First-principles data

non-crystalline InGaZnO₄ formed by cooling at 270 kelvin per picosecond, Ga atom (bonded to 5 O; 3.55 Å from the defect) at an O vacancy holding two H (charge +2; as one H on metal and a hydroxyl; the missing O was bonded to 1 In, 1 Ga and 2 Zn; nearest metals Ga at 1.8 Å, In at 2.1 Å, Zn at 2.4 Å, Zn at 2.5 Å and In at 3.5 Å) by LAK on r²SCAN geometries (remark: such values missed their lab check; a learned potential made the glass) → C_Q (e²qQ/h) of ⁷¹Ga 10.7 MHz